an N vacancy near the Si3N4-on-Si(001) interface after O addition to the defect (in the amorphous Si3N4, 0.3 Å away from interface 1) was studied in HISS (remark: one site in one model; the carrier is trapped on other atoms nearby; the defect moves or rebonds away from this site; includes a wider rearrangement of the stack; its depth differs with its charge; not checked against measurements), where its ΔE_pass (molecular O2 reference, EF at Si midgap, negative if exothermic) equals -7.90 eV and its passivation energy E_pass (H2O in, H2 out, negative = exothermic) at midgap Fermi level of Si equals -5.14 eV.